crystal; space group; system; method; result
InNaO6Si2 clinopyroxene; -; -; MACE-MPA-0 (machine-learned potential); enthalpy of formation -2.5 eV per atom
AlLaO3; I4/mcm; (100) surface, 10.8 Å film; PBE; ionisation energy 6.1 eV